| formula | space group | system | functional | result |
|---|---|---|---|---|
| 312 MAX phase Ti₃C₂Ge | - | +1.6% biaxial strain parallel to (0001) | HSE | mean density of states in a window of roughly ±0.4 eV centred on E_F 0.264 states/eV per atom |
| monoclinic Ca₃NbO₄ | P2/c | at the lattice parameters of Ca₃VO₄ | HISS | mean density of states in a window of roughly ±0.4 eV centred on E_F 0.119 states/eV per atom |
| orthorhombic CaMg | Cmmm | - | r²SCAN+D4 | mean density of states in a window of roughly ±0.4 eV centred on E_F 0.766 states/eV per atom |
| Y2Sc | Cmcm | - | GGA-PBEsol | mean density of states in a window of roughly ±0.4 eV centred on E_F 1.688 states/eV per atom; direction-averaged ω_p 3.617 eV; bulk resistivity × MFP, directional mean 10.87 10⁻¹⁶ Ω m² |